First-principles data

When the Mn-O pair (Mn on Cu's site and interstitial O) in CuAl2 [I4/mcm] (θ phase structure, 96-site supercell, 3.12 Å apart, sharing 2 host neighbours, O beside 4 Al) is calculated with r2SCAN (remark: not checked against measurements; the functionals find different magnetic states), the binding energy (positive for attraction) is -0.063 eV.
When the C-F pair, with C interstitial and F substituting off-center for Ir, in cubic iridium [Fm-3m] (108-site cell, pair separation 4.77 Å, no common host neighbours, C with 6 and F with 3 Ir neighbours) is calculated with RPBE on rescaled r2SCAN geometries (remark: not checked against measurements; may include binding to the vacancy beside F; the interaction reaches far, so further shells and periodic images may matter), the binding energy (positive for attraction) is 0.101 eV.
We ran rev-vdW-DF2 on r2SCAN+rVV10 geometries on one V atom on a free-standing h-BN sheet, one layer thick, with a 21.8° grain boundary built from 5-7 dislocation cores with N-N bonds (remark: the same calculation in r2SCAN+rVV10 missed its lab check) and found that its −ΔE_ads at the most stable site, relative to the free atom is 3.01 eV, its saddle-point energy for passing through, measured from the free-atom limit is -0.11 eV, its energy of the lowest-energy site referenced to the adatom on the pristine sheet is -2.24 eV and its ΔETS for passing through the sheet (ref. adatom on pristine sheet) is 0.66 eV.
When one Cd atom on a free-standing octahedral (1T) ZrS2 monolayer missing one S atom from its upper face is calculated with rev-vdW-DF2 on r2SCAN+rVV10 geometries (remark: the same calculation in r2SCAN+rVV10 missed its lab check), the −ΔE_ads at the most stable site, relative to the free atom is 0.90 eV, the saddle-point energy for passing through, measured from the free-atom limit is 2.25 eV, the energy of the lowest-energy site referenced to the adatom on the pristine sheet is -0.72 eV and the ΔETS for passing through the sheet (ref. adatom on pristine sheet) is 2.43 eV.
We ran PBEsol on rescaled r2SCAN geometries on the C_i–Cl_Mo defect pair in cubic molybdenum [Im-3m] (108-site supercell, pair distance 2.76 Å, no shared host neighbors, C coordinated to 5 Mo) (remark: not checked against measurements; the interaction reaches far, so further shells and periodic images may matter) and found that its binding energy (positive for attraction) is 0.158 eV.
When one Re atom on free-standing monolayer 1H-WS2 with two neighbouring empty S columns is calculated with RPBE on r2SCAN+rVV10 geometries (remark: the same calculation in r2SCAN+rVV10 missed its lab check; at its deepest site the atom has taken the place of one W, which it pushed off), the −ΔE_ads at the most stable site, relative to the free atom is 4.17 eV and the energy of the lowest-energy site referenced to the adatom on the pristine sheet is -3.73 eV.
We ran rev-vdW-DF2 on r2SCAN+rVV10 geometries on Au adatom on a free-standing 1H-MoTe2 monolayer with a V_Te2 column vacancy (top and bottom Te of the same column missing) (remark: the same calculation in r2SCAN+rVV10 missed its lab check; at its deepest site the atom has taken the place of one Mo, which it pushed off) and found that its −ΔE_ads at the most stable site, relative to the free atom is 2.80 eV and its energy of the lowest-energy site referenced to the adatom on the pristine sheet is -1.53 eV.
We ran RPBE on rescaled r2SCAN geometries on the Pt-C pair (Pt on Ni's site and C off-centre on a vacant Ni site) in NiSi [Pnma] (MnP type structure, 96-site supercell, 3.40 Å apart, on lattice sites 3.85 Å apart, sharing 2 host neighbours, C beside 4 Si and 1 Ni) (remark: not checked against measurements; may include binding to the vacancy beside C; the interaction reaches far, so further shells and periodic images may matter) and found that its binding energy (positive for attraction) is 0.097 eV.